Computed values

- amorphous multicomponent oxide with In, Ga and Zn cations in a mole ratio of 1:3:2, 13 non-hydroxyl O atoms (those within 4 Å of the defect) at interstitial H (charge +1; as a hydroxyl; nearest metals Ga at 2.4 Å, Zn at 2.6 Å, In at 2.6 Å, Ga at 2.7 Å and Zn at 2.9 Å): r2SCAN meta-GGA (remark: not checked against measurements; a learned potential made the glass; without the cell's charged background, about 0.2 eV higher per unit of positive charge) mean initial-state O 1s binding-energy shift (relative to the same atoms without the defect) 0.06 eV
- amorphous InGaZnO4, 10 O atoms (those within 4 Å of the defect) at interstitial H (charge -1; as H on metal; nearest metals In at 1.9 Å, Zn at 2.1 Å, Ga at 2.1 Å, Zn at 2.3 Å and In at 3.1 Å): r2SCAN meta-GGA (remark: not checked against measurements; a learned potential made the glass; usually not the lowest form at this charge; without the cell's charged background, about 0.2 eV higher per unit of positive charge) mean initial-state O 1s binding-energy shift (relative to the same atoms without the defect) -0.17 eV